Simulation summary

r²SCANh predicts that rhombohedral LaBiIn2O6 (R32, rhombohedral) has a calculated energy band gap of 2.95 eV. PW91 gives trigonal ordered Ge0.125Si0.875C (P3m1, trigonal) a calculated energy band gap of 2.01 eV.